First-principles data

orthorhombic PdP2O6 (Pmna, No. 53) (uniaxial [100] strain of +3%) was studied in r²SCAN, where its lowest optical phonon at the zone centre (negative if imaginary) equals 54.59 cm⁻¹.
Within HSE06, orthorhombic HgBe3S2Se2 (Cmm2, No. 35) is found to have a highest zone-centre vibration of the computed cell of 549.3 cm⁻¹.